Simulation summary

Compound & Symmetry & Method & Result \\
\hline
Sr$_{2}$Sn$_{3}$Ge & Pmm2, orthorhombic & r²SCAN & heat of formation -0.48 eV per atom \\
CuMnTeS & R3m & r²SCAN & maximum sphere-projected spin moment 4.09 μB \\
IrPdPt & C2/m, monoclinic & r²SCAN & nearest-neighbour Ir–Pt distance 2.70 angstrom; nearest-neighbour Ir–Pd distance 2.71 angstrom \\
Ca2Rh2CuSi3 & Amm2 & r²SCAN & Fermi-level DOS projected onto Ca 3d orbitals (per eV per Ca atom) 0.33; Fermi-level DOS projected onto Rh 4d orbitals (per eV per Rh atom) 0.27; Fermi-level DOS projected onto Cu 3d orbitals (per eV per Cu atom) 0.073; Fermi-level DOS projected onto Si 3p orbitals (per eV per Si atom) 0.28 \\